DFT results

Taᵢ in sapphire (aluminum(III) oxide) (charge -1, spin 1, about C1 symmetry, nucleus: O with 4 Al at 1.83 to 1.98 Å, 3.28 Å from the atom with the most spin) was studied in HSE06 hybrid DFT (remark: this charge is never the stable one; the ground state is unsure), where its PAW-sphere p spin population of the atom equals 0.011 electrons.
Within HSE06 hybrid DFT, the Ti_{Hf}–S_{O} center in monoclinic hafnium(IV) oxide (charge +1, spin 1/2, on the O site with 3 Hf at a mean 2.08 Å, about C1 symmetry, nucleus: O with 2 Hf at 2.06 to 2.09 Å, 1 Ti at 2.19 Å and 1 S at 2.27 Å, 2.27 Å from the atom with the most spin) (remark: this charge is never the stable one) is found to have a PAW-sphere p spin population of the atom of 0.270 electrons.